Simulation summary

At the r2SCAN+rVV10 level, the neutral Ga vacancy (V_Ga) in Sc2GaTe (space group Cmcm) (Ga-rich) shows a formation energy of 2.82 eV. According to r2SCAN+rVV10, the neutral S vacancy (V_S) in HgPt2S3 (space group R-3m) (S-rich) has a formation energy of 2.45 eV. At the r2SCAN+rVV10 level, the neutral W vacancy (V_W) in W(N3)6 (space group P-3) (W-rich) shows a formation energy of 1.52 eV. At the r2SCAN meta-GGA level, the neutral Mg vacancy (V_Mg) in MgTiRh (space group P4/nmm) (Mg-rich) shows a formation energy of 2.06 eV.